First-principles data

Task: estimate the PBEsol on HSE06 geometries result for Cl on O's site next to Ga on Al's site in alpha-Al2O3 (R-3c) (charge 0, spin 1/2, about C1 symmetry, nucleus: Cl with 3 Al at 2.13 to 2.23 Å and 1 Ga at 2.43 Å, part of the defect, 2.43 Å from the atom with the most spin) (remark: this charge is never the stable one).
Answer: ∫(ρ↑ − ρ↓) dV over the atom's Voronoi cell 0.047 electrons

Task: estimate the ωB97M-V/SMD//B3LYP-D4 result for the Si-H bond of Si(OSiH3)(SiH3)2-H, a model cluster for native silicon oxide, oxidized by aqueous H2O2 with added HF (3 further explicit waters, etchant at 1 mol/L, its parts already together, multistep oxidation) (remark: this method missed its lab check; the change with temperature is unreliable).
Answer: Gibbs free energy barrier at 80 °C (largest rise from the reactants or any preceding minimum) 125.4 kJ/mol and common logarithm of the transition-state theory (TST) rate per bond per second with 1 molar pre-associated etchant at 80 °C -5.7

Q: What does rev-vdW-DF2 give for one niobium atom incorporated in MnP-type RhSi at the silicon lattice site 2.6 Å below the (011) surface terminated by silicon (axes b < a < c)?
A: The Nb z-coordinate relative to the top atoms of the clean slab (positive towards vacuum) is -2.25 Å, the off-site relaxation distance of niobium is 0.32 Å, the nearest Nb–Rh separation is 2.41 Å, the nearest Nb–Si separation is 2.86 Å, the net charge on niobium (Bader partitioning) is 1.40 e and the maximum atomic displacement d_max in the host is 0.51 Å.

Q: What does RPBE at r2SCAN's lattice give for C on As's site in zinc-blende AlAs (F-43m) (charge -1, Td symmetry, local vibrational mode: the 2nd highest of 4, mostly of atoms other than the defect's C, 3-fold degenerate, in a phonon gap) (remark: its lab check passed, but had no case like this)?
A: The harmonic frequency calculated in the 64-atom host supercell with one k-point is 310 cm^-1.

Task: estimate the DFT-r2SCAN result for an O vacancy plus 2 H close to the interface between SiO2 and 4H-polytype SiC(11-20) (0.6 Å into the amorphous SiO2 from interface 1) (remark: one site in one model; one charge is only metastable; the passivant doesn't stay bonded at the defect; a nearby site is lower; a lower state of another sort isn't counted; the defect moves or rebonds away from this site; the same calculation in HSE06 missed its lab check).
Answer: E(+2/+1) − EV in terms of the 4H-SiC valence band edge -1.08 eV

Task: estimate the PBE0-D3(BJ)//ωB97X-D3(BJ) result for the gas-phase protolysis Al(C2H5)3 + CH3SH → Al(C2H5)2(CH3S) + C2H6.
Answer: molar reaction enthalpy ΔrH at T = 298 K -124.7 kJ/mol

Q: What does PBEsol ΔSCF on r2SCAN+rVV10 geometries give for a surface N atom (bonded to H and 3 Ti, and to Al of the adsorbate; 0.2 Å above the adsorbate-free surface's top heavy atom) beside the adsorbed product of the step N-H* + AlMe3 → N-AlMe2* + CH4 on TiN(111), with a full layer of NH in the places of the next N (coverage 1.08 per nm²) (remark: its lab check passed, but had no case like this; an idealized termination; the product may have lower forms)?
A: The binding energy of the N 1s photoemission line (zero at the Fermi level, calibrated using one measured line) is 397.24 eV and the ΔEB(N 1s) relative to the substrate line is -0.20 eV.

Task: estimate the r2SCAN on r2SCAN+rVV10 geometries result for a Hf atom (in C12H33HfN4; bonded to 4 N, and to O of the surface) of reacted Hf(NEtMe)4 (turned into C12H33HfN4 (with H from the slab, on O)) on (0001) surface of β-Si3N4 with OH and NH coverages of 6.0 and 6.0 nm⁻² (coverage 0.67 per nm²) (remark: the surface is metastable, as it has a lower form; other products may be lower).
Answer: initial-state Bader charge of Hf (no core hole) 2.42 e, Hf Bader charge (core-hole state, incl. hole charge) 2.41 e and change in adsorbate Bader electron population from the ground state to the core-hole state (overestimates electron transfer) 0.17